GGA-PBEsol predicts that Cu5Zn (No. 164) (biaxial ε_∥ = -1.2%, (11-20) plane) has a calculated band gap of 0.00 eV. PET-OMat-S (machine-learned potential) gives LaAuCoGe2 (No. 119) an incompressibility of 98 GPa. GGA-PBE predicts that antifluorite cuprous telluride (remark: doubtful) has an electronic DOS in a window of about ±0.2 eV centered on the Fermi energy of 0.059 states/eV per atom. GW (G₀W₀@PBEsol) predicts that MgZnTe2 (No. 115) has a calculated band gap of 2.38 eV.